DFT results

formula, symmetry, case, theory, remark, result
As4 Cu1 Ta2, "P-4m2, No. 115", using the Zr2CuAs4 cell parameters, GGA-PBEsol, -, electronic DOS in a window of about ±0.2 eV centered on the Fermi energy 0.419 states/eV per atom
lutetium(III) sulfide (Lu2S3), "P2_1/m, No. 11", -, PET-MAD-S 1.6 (machine-learned potential), -, formation energy per atom -2.3 eV atom⁻¹
Ru1 W3, "Fm-3m, No. 225", -, LDA, -, volume 15 A^3/atom
Cd1 F6 Pb1, "R-3, No. 148", -, HSE, doubtful: it relaxed to a cell whose proportions differ from the given one's by over 8%, calculated band gap 4.3 eV